Computed values

compound	symmetry	case	functional	lowest zone-center optical phonon frequency (negative if imaginary) [1/cm]
L12 Fe3Ga	Pm-3m	-1.6% uniaxial strain along [001]	PBE	182.0